Calculated properties

fluorinated monoclinic HfO2(-111), with 18.3 F per nm², surface Hf atom (bonded to 3 O and 4 F, and to S of the adsorbate; 2.1 Å below the adsorbate-free surface's top heavy atom) beside intact adsorbed BuSH, coverage 0.76 per nm² | HSE06 ΔSCF on r²SCAN+rVV10 geometries (remark: its lab check passed, but had no case like this; the surface is metastable, as it has a lower form; its calibration, in a metal, may not carry over; a bond of the surface opens; less sure, as electrons probably drifted into a level that the hole pulls down; less sure for a transition metal in a compound) | core-level Hf 4f7/2 binding energy (from the vacuum level of the adsorbate-free surface, calibrated to one measured line): 24.76 eV